* amorphous InGaZnO4 of low density (5.24 g/cm³), O atom (bonded to 3 In and 1 Zn; to 2 In and 1 Zn without the defect; 3.46 Å from the defect) at an O vacancy holding one H (charge -1; as H on metal; the missing O was bonded to 2 In, 1 Ga and 1 Zn; nearest metals Zn at 1.8 Å, Ga at 1.9 Å, In at 2.0 Å, In at 2.6 Å and In at 3.8 Å): HSE06 on r2SCAN geometries (remark: such values missed their lab check; a learned potential made the glass; it may ionize in a larger cell; metals trap two of the electrons, and in HSE06 such forms are almost never as stable as charge +1) quadrupole coupling C_Q of ¹⁷O 2.38 MHz